First-principles data

Calculations on pyrochlore indium disilicate with OFR2 yield a computed widest gap near the Fermi level of 2.099 eV and a computed gap between filled and empty levels of 2.099 eV.